Formula; System; Method; Remark; Transition-state energy relative to that on the clean surface, both referenced to the gas phase [eV]
reaction Ir(cod)(Cp)* → Ir(cyclo[CCHCHCHCH])(cod)* + H* on Ir(111) precovered with 1.2 (Cp) per nm²; 1.61 nm² cell, cod: 1,5-cyclooctadiene; r²SCAN+rVV10//rev-vdW-DF2; "the same calculation in rev-vdW-DF2 missed its lab check on clean surfaces' barriers; it binds differently on the clean surface"; 0.40
the reaction H2* → 2 H* on Mo(110) precovered with 1.7 acac per nm²; 1.75 nm² cell, acac: acetylacetonate; RPBE//rev-vdW-DF2; "the search may have missed a lower arrangement of the layer; the clean surface's cell may differ in width"; 0.05
reaction Ru(cymene)(tmm)* + O* → Ru(CH2C(CH)CH2)(cymene)* + OH* on Ru(0001) precovered with 7.5 O per nm²; 1.59 nm² cell, cymene: p-cymene, tmm: trimethylenemethane; r²SCAN+rVV10//rev-vdW-DF2; "the same calculation in rev-vdW-DF2 missed its lab check on clean surfaces' barriers; the clean surface's cell may differ in width"; 0.68
reaction Rh(acac)(cod)* → Rh(acac)* + cod* on Rh(111) precovered with 4.5 C2H5 per nm²; 1.57 nm² cell, acac: acetylacetonate, cod: 1,5-cyclooctadiene; r²SCAN+rVV10//rev-vdW-DF2; "the same calculation in rev-vdW-DF2 missed its lab check on clean surfaces' barriers; the clean surface's value is doubtful; the slab's lower magnetic state isn't used; it binds differently on the clean surface"; 3.34
the reaction SiH3CH3* → SiH2CH3* + H* on Si-terminated C54-TiSi2(111) precovered with 17.6 Ti per nm²; 1.36 nm² cell; rev-vdW-DF2; "this method missed its lab check on clean surfaces' barriers; the program warned about an electronic state; it binds differently on the clean surface; the clean surface's value is doubtful"; -1.76
Si2Cl6(ads) → SiCl2SiCl3(ads) + Cl(ads) on NbSi2(10-12) (Si termination, I precoverage 5.2 nm⁻²); surface cell area 1.53 nm²; optB88-vdW//rev-vdW-DF2; "the same calculation in rev-vdW-DF2 missed its lab check on clean surfaces' barriers; DFT didn't follow the whole path; it binds differently on the clean surface"; 0.76
reaction Si2Cl6* → 2 SiCl3* on Co/Si-terminated CoSi(100) precovered with 0.6 iPr-dad per nm²; 1.56 nm² cell, iPr-dad: 1,4-diisopropyl-1,4-diazabutadiene; r²SCAN+rVV10//rev-vdW-DF2; "the same calculation in rev-vdW-DF2 missed its lab check on clean surfaces' barriers; the saddle is mainly another motion than the bond's breaking; the slab's lower magnetic state isn't used; the clean surface's cell may differ in width; further bonds break past the saddle"; 0.18